First-principles data

| Formula | Space group | System | Functional | Remark | Classical capture barrier from the configuration-coordinate curves (electron capture at charge +1) [eV] | Marcus capture barrier (electron capture at charge +1) [eV] | Classical capture barrier from the configuration-coordinate curves (hole capture at charge 0) [eV] | Marcus capture barrier (hole capture at charge 0) [eV] |
|---|---|---|---|---|---|---|---|---|
| InGaZnO4 | P2/m | vacancy of O next to a vacancy of Zn, with its cations ordered, on the O site with 2 Ga + 2 Zn neighbours at a mean 1.99 Å, net spin 1 μB at charge +1 and 0 μB at charge 0 | HISS | one charge is never the lowest (negative U); such barriers missed their lab check, and real ones can be far lower | 0.48 | 0.59 | 0.00 | 0.00 |